First-principles data

r2SCAN meta-GGA run on Ti4VMoC3N3 in R3m finished: net magnetization = 0.00 Bohr magnetons per atom
r2SCAN+U run on NiSc2O5 in Cmcm (remark: the magnetic order is undecided) finished: net magnetization = 0.00 Bohr magnetons per atom
r2SCAN+U+rVV10 run on CoMoOF5 in P1 finished: net magnetization = 0.00 Bohr magnetons per atom
r2SCAN+rVV10 run on CuInO(AsO4) in P21/c finished: net magnetization = 0.00 Bohr magnetons per atom
r2SCAN+rVV10 run on Cu2Ta2Se5 in Cmcm finished: net magnetization = 0.00 Bohr magnetons per atom
r2SCAN meta-GGA run on Na2Ti2NbTe5 in Pmm2 finished: net magnetization = 0.00 Bohr magnetons per atom
r2SCAN meta-GGA run on Zn3RuO5 in P63/mmc (remark: the magnetic order is undecided) finished: net magnetization = 0.20 Bohr magnetons per atom
GGA-PBEsol run on MgZrV2Ge2 in I4mm finished: net magnetization = 0.00 Bohr magnetons per atom
HSEsol run on RbScCl3 in Pnma finished: net magnetization = 0.00 Bohr magnetons per atom
r2SCAN meta-GGA run on Ti9In3O2 in C2/m finished: net magnetization = 0.00 Bohr magnetons per atom
r2SCAN meta-GGA run on MnCr2VTe6 in P-31m finished: net magnetization = 1.21 Bohr magnetons per atom
r2SCAN meta-GGA run on PtAu2O5 in P-1 finished: net magnetization = 0.00 Bohr magnetons per atom
r2SCAN meta-GGA run on Cs5InTe3 in P1 finished: net magnetization = 0.00 Bohr magnetons per atom
r2SCAN+rVV10 run on NiGaTe2 in C2/m finished: net magnetization = 0.00 Bohr magnetons per atom
r2SCAN+rVV10 run on Cu4WSe5 in Cm finished: net magnetization = 0.00 Bohr magnetons per atom
r2SCAN meta-GGA run on Cs2Ba2Te3 in I4/mmm finished: net magnetization = 0.00 Bohr magnetons per atom